Compound, Theory, R_Rh–C (reacting bond in reactant 1) [Å], Mayer bond index for the Rh-C bond that reacts in the first reactant, Hirshfeld charge of Rh in the first reactant [e], r(H-O) for the reacting bond of reactant 2 [Å], MBO of the reacting H–O bond in reactant 2
the gas-phase protolysis Rh(CH2CHCH2)3 + CH3CH2OH → Rh(CH2CHCH2)2(CH3CH2O) + CH3CHCH2, ωB97X-D3(BJ), 2.13, 1.77, 0.39, 0.96, 0.98